Calculated properties

largely disordered AlNi gate electrode on a-HfO2, with 2 O/nm² at the interface by r2SCAN meta-GGA (remark: a learned potential made the glass; this method failed its lab check) → effective work function 3.806 eV
largely disordered MoSr gate electrode on a-HfO2, with 7 O/nm² at the interface by r2SCAN meta-GGA (remark: a learned potential made the glass; this method failed its lab check) → effective work function 3.258 eV
largely disordered Tl gate electrode on a-Al2O3, with 7 O/nm² at the interface by r2SCAN meta-GGA (remark: a learned potential made the glass; this method failed its lab check) → effective work function 5.043 eV
crystalline Ta3ScN4 on amorphous Al2O3 with 7 O/nm² between them by r2SCAN meta-GGA (remark: a learned potential made the glass; this method failed its lab check) → effective work function 5.324 eV